Computed values

| formula | space group | system | theory | onset of the high-absorption region (α ≥ 10/μm) [eV] | reflectivity at 589 nm [%] | refractive index at a wavelength of 589 nm | optical constant k at λ = 589 nm | refractive index at a wavelength of 193 nm | optical constant k at λ = 193 nm | expt. |
|---|---|---|---|---|---|---|---|---|---|---|
| cubic La3Cu3Sb4 | I-43d, no. 220 | +1.5% biaxial strain in the (110) plane | vdW-DF2 | 1.047 | 57.89 | 4.062 | 3.600 | 1.014 | 2.013 | - |
| body-centered cubic Ag3PO4 | - | - | r²SCAN | 4.159 | 12.53 | 2.094 | 0.056 | 2.009 | 0.944 | refractive index 1.975 (cubic H2_1, at 589 nm) |
| monoclinic BaCaAl4O8 | Pm, no. 6 | -0.75% biaxial strain in the (100) plane | HSE12 | 7.462 | 7.082 | 1.725 | 0.000 | 1.934 | 0.000 | - |
| monoclinic HBr3 | P21/m, no. 11 | - | ωB97X | 7.037 | 6.837 | 1.708 | 0.000 | 1.983 | 0.000 | - |